Calculated properties

## the reaction Cu(hfac)2(g) + CH3CH2OH(g) → Cu(s) + 2 Hhfac(g) + CH3CHO(g), Hhfac: hexafluoroacetylacetone (enol), hfac: hexafluoroacetylacetonate
rev-vdW-DF2 results
remark: this method missed its lab check, putting depositions too far uphill
electronic contribution to the reaction energy: -0.17 eV
free energy change of the reaction at 200 °C, 1 bar of each gas: -1.21 eV
free energy change of the reaction at 300 °C, 1 bar of each gas: -1.40 eV
free energy change of the reaction at 400 °C, 1 bar of each gas: -1.59 eV